DFT results

- TiCoF$_{6}$ (Fm-3m): DFT-PBEsol incompressibility 99 GPa
- NiRuTi$_{2}$Sb$_{2}$ (I-42d): PBEsol+DMFT largest persistent d-electron local moment in the paramagnet 0.033 μ_B, largest equal-time local magnetic moment of any d shell 1.598 μ_B
- GeClBr (C2/m), at 4 GPa: rev-vdW-DF2 volume 24.3 A^3/atom
- Ni$_{3}$Pt$_{2}$V$_{3}$Mn$_{2}$ (P4/mmm): DFT-PBEsol lowest optical phonon frequency at Γ (imaginary shown as negative) 53.11 cm⁻¹